Computed values

1. Y3Ni2AuIn3 (P-62m), (10-10) surface, 6.5 Å film: DFT-r2SCAN surface formation energy 1.42 J/m^2
2. GdCo4B (P6/mmm), neutral Gd vacancy (20-fold site), 36-atom cell: BEEF-vdW electronic density of states near the Fermi level (within about 0.4 eV) 1.088 states/eV per atom, spin polarization near the Fermi level -51.42 %, total magnetic moment per cell 57.28 μ_B, largest local magnetic moment (spin contribution) 6.669 μ_B
3. Ir₃Ta (R-3m), Zr(Ta) (site 1 of 2), site fraction 1/12: DFT-r2SCAN substitution energy -0.14 eV
4. marcasite-type RuN₂: WC electronic density of states near the Fermi level (within about 0.2 eV) 0.400 states/eV per atom